We ran r2SCAN on HSE06 geometries on the complex formed by cadmium on the gallium site and cadmium on the gallium site in zinc blende gallium phosphide (charge -1, spin 1/2, about C2v symmetry, nucleus: P with 4 Ga at 2.35 to 2.36 Å, 3.74 Å from the atom with the most spin, mean of 4 alike) (remark: the isotropic part lacks core polarization) and found that its isotropic ³¹P hyperfine coupling a is 11.8 MHz and its axial ³¹P hyperfine coupling b (A∥ = a + 2b) is 7.79 MHz.